With HSE06 ΔSCF on r2SCAN+rVV10 geometries, we obtain for a surface Ge atom (bonded to 2 O and 3 Ge; 1.6 Å below the adsorbate-free surface's top heavy atom) beside reacted InMe3 (split into C2H6In (on O) and CH3 (on Ge)) on dimerized Ge(100) (2×1) fully covered by OH/H pairs, one per dimer, with the OH groups in line along one side of the row (coverage = 0.78/nm2) (remark: its lab check passed, but had no case like this; a 3p hole stands in for the 3d one; other products may be lower) a Ge 3d5/2 BE (vs. E_vac of the adsorbate-free surface, one-point calibration to experiment) of 34.76 eV and a binding energy offset of the germanium 3d5/2 photoemission peak from the substrate's own peak of 0.80 eV.